{"formula": "TiN(001)/a-HfO2/TiN(001) stack with 5.2 extra O atoms per nm²", "case": "Hf atom (bonded to 6 O at 1.96 to 2.54 Å; 2.6 Å from the defect's centre; 5.5 Å into the amorphous HfO2 from the electrode's outer plane) at an O vacancy (4.2 Å into the amorphous HfO2 from the electrode's outer plane) in a stack", "xc": "PBEsol ΔSCF on r²SCAN geometries", "remark": "atoms' shifts narrowly missed their lab check; one small model of the interface; the stack has a lower, rebuilt form; includes a wider rearrangement of the stack; atoms move off their sites; the defect has rebonded away from its first site; the shift's zero is unsure by a few tenths of an eV; the frozen core made Hf's shifts 21% too large in test molecules", "EB(Hf 4f) − ⟨EB⟩(Hf 4f in defect-free amorphous HfO2, 3–5.5 Å from the metal) [eV]": 0.19, "Hf 4f core-level shift in the initial-state approximation, referenced to the average over sites 3–5.5 Å from the metal in defect-free a-HfO2 [eV]": 0.21, "final-state contribution to the Hf 4f core-level shift relative to the average line 3 to 5.5 Å from the metal in defect-free amorphous HfO2 [eV]": -0.02}
{"formula": "monoclinic hafnia", "case": "arsenic substituting for oxygen, charge -1, on the O site with 3 Hf at 2.04 to 2.14 Å, atom: Hf with 6 O at 2.05 to 2.35 Å and 1 As at 2.44 Å, 2.4 Å from the defect", "xc": "HSE06 ΔSCF on r²SCAN geometries", "remark": "such values missed their lab check, which had only other elements; the frozen core may make Hf's shifts 10 to 20% too large", "Hf 4f core-electron binding energy shift (ΔCEBE) relative to the pristine lattice [eV]": -0.98}
{"formula": "m-HfO2(001)/a-SiO2 heterostructure", "case": "added Hf atom (bonded to 6 O at 1.96 to 2.55 Å; 1.0 Å into the amorphous SiO2 from the interface) at interstitial Hf (charge +2; 1.0 Å into the amorphous SiO2 from the interface) in a stack", "xc": "r²SCAN ΔSCF on HSE06 geometries", "remark": "atoms' shifts narrowly missed their lab check; one small model of the interface; includes a wider rearrangement of the stack; atoms move off their sites; the frozen core made Hf's shifts 21% too large in test molecules; includes this model's interface dipole", "Hf 4f core-level shift relative to the mean binding energy inside the defect-free monoclinic HfO2 [eV]": 1.21}